{"formula": "H-terminated Ge(110) (one H per surface Ge atom)", "case": "recoil ejection of H from the surface, kick along the outward normal to the H atom, which has 1 H-Ge bond to the surface and is outermost, 1.36 nm² cell at 0 K", "xc": "r2SCAN molecular dynamics", "remark": "this method missed its lab check on differences between elements' cohesive energies; from the kinematics of one elastic head-on hit from behind, so not a sputtering threshold", "lowest helium-ion bombardment energy capable of producing the threshold recoil [eV]": 5.11, "lowest neon-ion bombardment energy capable of producing the threshold recoil [eV]": 18.1, "lowest argon-ion bombardment energy capable of producing the threshold recoil [eV]": 34.2, "lowest krypton-ion bombardment energy capable of producing the threshold recoil [eV]": 70.0, "lowest xenon-ion bombardment energy capable of producing the threshold recoil [eV]": 109, "minimum electron kinetic energy needed to reach the recoil threshold [keV]": 1.51}
{"formula": "baddeleyite-type HfO2", "case": "complex formed by a Si-on-Hf substitution and a N interstitial defect, charge +2, spin 1/2, about C1 symmetry, nucleus: Si with 4 O at 1.64 to 1.85 Å and 1 N at 1.78 Å, part of the defect, 1.78 Å from the atom with the most spin", "xc": "HSE06 hybrid DFT", "spin-up minus spin-down electron count in the atom's Voronoi cell [electrons]": 0.005, "atomic s spin population ρs (PAW sphere) [electrons]": -0.003, "PAW-sphere p spin population of the atom [electrons]": -0.005, "Nd↑ − Nd↓ in the atom's PAW sphere [electrons]": 0.004}
{"formula": "a Ge dangling bond (backed by two Ge and one O) near the interface of SiO2 on Ge(001)", "case": "0.6 Å into the Ge from interface 1, total charge 0, reaction: Ge• + HCl → Ge-Cl + H", "xc": "HSE06 hybrid DFT", "remark": "one path at one site in one model; a route with other bond changes is lower; the released atom ends up bonded, not free; an end point may not be fully relaxed; may include a change elsewhere in the stack; more than one step, with one saddle converged; not checked against measurements", "back-reaction barrier, Eb,rev [eV]": 0.72}
{"formula": "amorphous In-Ga-Zn oxide (In:Ga:Zn = 3:1:1)", "case": "H atom (of a hydroxyl; nearest O at 0.975 and 1.97 Å; its O has Ga at 1.88 Å (which has 4 O), Ga at 2.02 Å (5 O)) at interstitial H (charge -1; as a hydroxyl; nearest metals Ga at 2.4 Å, Ga at 2.4 Å, In at 3.0 Å, In at 3.0 Å and Zn at 3.3 Å)", "xc": "r2SCAN meta-GGA", "remark": "such values missed their lab check, which had only other elements; a learned potential made the glass; metals trap two of the electrons, and in HSE06 such forms are almost never as stable as charge +1; includes a lasting rearrangement of the glass", "quadrupolar coupling C_Q(²H) [MHz]": 0.260, "electric-field-gradient (EFG) asymmetry η": 0.10}
{"formula": "the reaction SiH3* → SiH2* + H* on Si-terminated IrSi(011) (axes b < a < c) precovered with 15.3 Si per nm²", "case": "1.57 nm² cell", "xc": "r2SCAN+rVV10//rev-vdW-DF2", "remark": "not checked against measurements; the surface itself rearranges; the layer is metastable", "reaction energy at infinite separation of the adsorbed species [eV]": -0.66}
{"formula": "2H-WS2", "case": "complex formed by a Nb-on-W substitution and a H interstitial defect, 2H polytype, at the measured lattice, charge 0, C2v symmetry, local vibrational mode: the 3rd highest of 5", "xc": "GGA-PBEsol", "ν_harm [cm-1]": 646}
{"formula": "cubic RuSi", "sg": "Pm-3m", "case": "vacancy-mediated Mn diffusion, on Ru's site, paired with a vacancy of Ru", "xc": "PBEsol on r2SCAN geometries", "remark": "the same calculation in r2SCAN missed its lab check; an upper bound; sensitive to the numerical settings", "activation energy of diffusion at a fixed vacancy concentration [eV]": 4.36}
{"formula": "reaction Ni(iPr-amd)* → Ni(CH3CH(CH3)NC(CH3)NC(CH3)CH3)* + H* on Al-terminated NiAl(100)", "case": "iPr-amd: N,N'-diisopropylacetamidinate", "xc": "harmonic transition-state theory on rev-vdW-DF2", "remark": "this method missed its lab check on barriers; the barrier may be too low, as DFT didn't follow the whole path", "lg(k_fwd/s⁻¹) at 200 °C": 7.2, "lg(k_fwd/s⁻¹) at 300 °C": 8.3, "lg(k_fwd/s⁻¹) at 400 °C": 9.0, "common logarithm of the rate constant of the back reaction in s⁻¹ per site, at 300 °C and unit coverages": 4.7}
{"formula": "the reaction Pt(CH3)(CO)2* → Pt(CO)2* + CH3* on Pt(111)", "xc": "r2SCAN+rVV10//rev-vdW-DF2", "remark": "the same calculation in rev-vdW-DF2 missed its lab check; a ligand is bound by another atom than usual; the barrier may be too low, as DFT didn't follow the whole path; an earlier saddle may be higher", "energy barrier for the surface reaction from the adsorbed initial state [eV]": 0.53}
{"formula": "antipolar orthorhombic (Pbca) HfO2 with Mg on 3.12% of the cation sites and Nb on 6.25% of the cation sites", "case": "stress-free, one quasi-random Hf29Nb2MgO64 cell", "xc": "HSE06 on r2SCAN+rVV10 geometries", "remark": "not checked against measurements", "calculated bandgap (counting any defect levels) [eV]": 4.65}
{"formula": "TaF5* → TaF4* + F* on H-precovered, Al-terminated Al3Ta(110) (17.2 H/nm²)", "case": "1.4 nm² cell", "xc": "harmonic transition-state theory on r2SCAN+rVV10//rev-vdW-DF2", "remark": "the same calculation in rev-vdW-DF2 missed its lab check on clean surfaces' barriers; the surface itself rearranges; the search may have missed a lower arrangement of the layer; may include a further rebuilding of the surface; may be too fast, as any rise to the separated fragments isn't counted", "lg(k_fwd/s⁻¹) at 200 °C": 4.2, "lg(k_fwd/s⁻¹) at 300 °C": 5.6, "lg(k_fwd/s⁻¹) at 400 °C": 6.5}
{"formula": "β-Ga2O3 (010) surface without adsorbates", "case": "Cl atom (in Cl3Hf; bonded to Hf, and to Ga of the surface; one of 2 alike) of reacted HfCl4 (split into Cl3Hf (on Ga and O) and Cl (on Ga)), coverage 0.73 per nm²", "xc": "PBEsol ΔSCF on r2SCAN+rVV10 geometries", "remark": "its lab check passed, but had no case like this; the surface is metastable, as it has a lower form; other products may be lower", "EB(Cl 2p3/2) (adsorbate-free surface E_vac = 0, calibrated to one experimental line) [eV]": 204.71}